| crystal | space group | case | functional | remark | result |
|---|---|---|---|---|---|
| OsSi | Pm-3m | suspended (111)-oriented film, 2.97 nm in thickness,, 35 atomic layers, both faces Si-terminated, 300 K, current along [1-21] | RPBE on rescaled r2SCAN geometries | not checked against measurements | Sharvin conductance per unit width with EF shifted by -0.2 eV 18.9 G₀/nm; Sharvin conductance per unit width with EF shifted by -0.1 eV 16.8 G₀/nm; Sharvin conductance per unit width with EF shifted by +0.1 eV 14.6 G₀/nm; Sharvin conductance per unit width with EF shifted by +0.2 eV 13.3 G₀/nm |
| monoclinic HfO2 | P21/c | Y on Hf's site next to interstitial Cu, charge +1, spin 1/2, about C1 symmetry, nucleus: Cu with 4 O at 1.90 to 1.92 Å and 2 Hf at 2.55 Å, part of the defect and with the most spin | DD-PBE0 on HSE06 geometries | not checked against measurements | copper-63 quadrupolar coupling constant 13.9 MHz |
| aqueous conversion of [Sc(C6H5O7)(H2O)4] (distorted pentagonal bipyramidal, singlet, ligand bound by 1 alcohol O and 2 carboxyl O, protonated at carboxyl O) to [Sc(C6H5O7)(H2O)5] (square antiprismatic, singlet, ligand bound by 1 alcohol OH and 2 carboxyl O, protonated at coordinated alcohol O) | - | balanced by liquid water; ligand, in any protonation state: citrate | PBE0-D3(BJ)/SMD//B3LYP-D4 with no outer waters | not checked against measurements | standard Gibbs energy change at 25 °C 33.9 kJ/mol |
| amorphous 1:4:1 indium-gallium-zinc oxide | - | Zn atom (bonded to 4 O; 3.39 Å from the defect) at interstitial H (charge -1; as H on metal; nearest metals In at 1.8 Å, Ga at 2.2 Å, Ga at 2.5 Å, Ga at 2.7 Å and In at 2.8 Å) | r²SCAN | such values missed their lab check; a learned potential made the glass; usually not the lowest form at this charge; includes a lasting rearrangement of the glass | nuclear quadrupole coupling constant C_Q of ⁶⁷Zn 34.6 MHz; asymmetry parameter of the nuclear quadrupole interaction 0.40 |
| zinc blende Si₀.₅Ge₀.₅ | - | Hg-on-Si substitution, an ordered alloy, charge -1, spin 1/2, about Cs symmetry, nucleus: Ge with 3 Si at 2.37 to 2.38 Å and 1 Hg at 2.63 Å, with the most spin | PBEsol on HSE06 geometries | sensitive to the k-mesh; the isotropic part lacks core polarization | ⁷³Ge isotropic HF parameter a -28.2 MHz; ⁷³Ge anisotropic hf coupling A_aniso (A∥ = A_iso + 2A_aniso) -11.0 MHz |
| transition state of the gas-phase silylation Rh(acac)(cod) + SiH2Cl2 → Rh(SiHCl2)(cod) + Hacac | - | singlet path, step 2 of 2; Hacac: acetylacetone (enol), acac: acetylacetonate, cod: 1,5-cyclooctadiene | ωB97X-D3(BJ) | - | scissile Rh–O bond distance 2.01 angstrom; Mayer bond order for the rhodium–oxygen bond that undergoes cleavage in the reaction 0.46; scissile H–Si bond distance 2.36 angstrom; Mayer bond order for the hydrogen–silicon bond that undergoes cleavage in the reaction 0.10; separation of the rhodium and silicon atoms between which the reaction forms a bond 2.24 angstrom; MBO(Rh–Si) for the bond formed during the reaction 0.94 |
| the reaction CH3CH2OH* → CH3CHOH* + H* on Ru(0001) precovered with 9.8 CO per nm² | - | 1.02 nm² cell | harmonic transition-state theory on r2SCAN+rVV10//rev-vdW-DF2 | the same calculation in rev-vdW-DF2 missed its lab check on clean surfaces' barriers; includes a transfer of charge that depends on the cell, and is probably overstated; the barrier may be too high, as the path starts above the reactants' lowest state | log10(k_rev/s⁻¹) at 300 °C, per site at unit coverages 3.0 |
| bare Mo(110) | - | band of the symmetric Mo-O stretch of O bonded to C and two Mo (mixed with the symmetric Mo-C stretch of C bonded to three Mo, O and W; one mode per cell) at the reacting site after the step W(CO)6 → W(CO)5* + CO*, 1.1 nm² cell | GGA-PBEsol | such values missed their lab check in r2SCAN+rVV10; the product may have lower forms | harmonic frequency ω 412 1/cm |
| clean (010) surface of β-Ga₂O₃ | - | surface O atom (bonded to 2 Ga, and to Zn of the adsorbate; 0.4 Å above the adsorbate-free surface's top heavy atom) beside reacted ZnEt2 (split into C2H5Zn (on Ga and O) and C2H5 (on Ga)), coverage 0.73 per nm² | r2SCAN on r2SCAN+rVV10 geometries | the surface is metastable, as it has a lower form; other products may be lower | ground-state Bader charge of O -1.26 e; O Bader charge (core-hole state, incl. hole charge) -0.77 e |
| F⁻-mediated splitting of GeH₂(SiH₃)-SiH₃ (SiGe model cluster) at its Ge–Si bond under aqueous conditions | - | no further explicit waters, etchant at 1 mol/L, direct path with no adduct | LC-ωPBE-D3(BJ)/SMD//B3LYP-D4 | this method missed its lab check; with so few waters the separated reactants lie too high, so the etchant seems too reactive | ΔG(separated reactants → reactant complex) at 25 °C 18.1 kJ/mol; Gibbs energy ΔG of the post-reactive complex relative to the reactants at infinite separation (25 °C) 110.2 kJ/mol |
| the reaction SiH4* + Br* → SiH3* + HBr* on Si-terminated Mo5Si3(110) | - | - | RPBE//rev-vdW-DF2 | not checked against measurements | reaction energy with each species adsorbed separately 1.10 eV |
| C | Fd-3m | Ag on C's site, charge -2, spin 1/2, about Cs symmetry, nucleus: C with 3 C at 1.47 to 1.49 Å and 1 Ag at 1.90 Å, 3.05 Å from the atom with the most spin, mean of 2 alike | r2SCAN on HSE06 geometries | - | ∫(ρ↑ − ρ↓) dV over the atom's Voronoi cell 0.068 electrons |
| aqueous reaction SiF₃-N(SiH₃)₂ + OH⁻ (Si–N scission, SiN_x cluster model) | - | 1 further explicit water, etchant at 1 mol/L, associative path | ωB97M-V/SMD//B3LYP-D4 | this method missed its lab check; with so few waters the barrier may be far off; ωB97M-V's Si-N barriers are far below those from measured etch rates | maximum Gibbs energy rise from the reactants or any minimum to a later transition state at 25 °C 96.2 kJ/mol; per-bond log10 TST rate (rate in s⁻¹) for 1 M etchant at T = 25 °C -4.1 |
| elementary step CH₂CC* → CHCC* + H* at the Al/Ru-terminated (110) surface of RuAl | - | - | harmonic transition-state theory on r2SCAN+rVV10//rev-vdW-DF2 | the same calculation in rev-vdW-DF2 missed its lab check on barriers; the slab's lower magnetic state isn't used | log10 of the rate constant of the forward reaction in s⁻¹ at 200 °C 9.6; log10 of the rate constant of the forward reaction in s⁻¹ at 300 °C 10.2; log10 of the rate constant of the forward reaction in s⁻¹ at 400 °C 10.6; log10(k_rev/s⁻¹) at 300 °C, per site at unit coverages 6.3 |
| amorphous In-Ga oxide (In:Ga = 1:5) | - | O atom (bonded to 3 Ga; 3.68 Å from the defect) at interstitial H (charge -1; as a hydroxyl; nearest metals Ga at 2.5 Å, Ga at 2.6 Å, Ga at 2.8 Å, Ga at 3.0 Å and Ga at 3.2 Å) | r²SCAN | not checked against measurements; a learned potential made the glass; metals trap two of the electrons, and in HSE06 such forms are almost never as stable as charge +1; includes a lasting rearrangement of the glass; without the cell's charged background, about 0.2 eV higher per unit of positive charge; with the core hole its sign may differ | O 1s BE shift (initial state only) vs. mean O BE of the defect-free film -0.14 eV; initial-state O 1s core-level shift (CLS) from the same atom's binding energy in the pristine structure -0.33 eV |
| reaction Co(tmeda)Cl2* → Co(tmeda)Cl* + Cl* on Co/Si-terminated CoSi2(110) | - | tmeda: tetramethylethylenediamine | harmonic transition-state theory on rev-vdW-DF2 | this method missed its lab check on barriers | log10 of the rate constant of the forward reaction in s⁻¹ at 200 °C 12.1; log10 of the rate constant of the forward reaction in s⁻¹ at 300 °C 12.3; log10 of the rate constant of the forward reaction in s⁻¹ at 400 °C 12.4; log10(k_rev/s⁻¹) at 300 °C, per site at unit coverages 6.6; common logarithm of the reaction probability per molecule striking the surface from the gas at 300 °C 0.0 |